Simulation summary

## Co(NH$_{3}$)$_{3}$(OH)(H$_{2}$O)$_{2}$²⁺ (aq), octahedral, singlet
ωB97M-V/SMD//B3LYP-D4 with no outer waters results
lowest Wiberg bond order from Co to ammonia: 0.36
highest Wiberg bond order from Co to ammonia: 0.48
cobalt–hydroxo Wiberg bond order (WBO): 0.49
Wiberg bond index (WBI) of the Co–water bond: 0.26